Crystal	Space group	Case	Functional	Result	observed
KLiMg₃O₄	Cm	-	r2SCAN	mean electron effective mass 0.41 m_e	-
ScCu2GaO4	P-3m1	at 8 GPa	MS2	calculated smallest direct gap 2.198 eV	-
GaAlPSb	R3m	-	LDA	lowest optical phonon at the zone centre (negative if imaginary) 71.84 cm⁻¹	-
LaO₄Y	Cm	-	r2SCAN	density 5.712 g/cm³; mean distance to the nearest neighbour 2.027 Å; lattice constant a 6.660 Å; lattice constant b 3.981 Å; lattice constant c 6.462 Å; β of the conventional cell 98.01 °	-
Mn2RhB2	Cmmm	+3% shear strain between [010] and [001]	LDA	density of states within about 0.2 eV of the Fermi level 0.934 states/eV per atom; spin polarisation near the Fermi level 6.74 %; largest spin moment on one atom 2.153 μB	-
Ti2GeSi2	Immm	on the lattice of Ti2PtSi2	HSE06	calculated band gap 0.00 eV	-
cubic barium difluoride	Fm3̄m	started as C2/m	PET-MAD-S 1.6 (machine-learned potential)	formation energy -4.23 eV/atom	formation enthalpy = -1208 kJ/mol (298 K)
LaRb₂S₄Sc	P3̄m1	-	HISS	calculated smallest direct gap 3.894 eV	-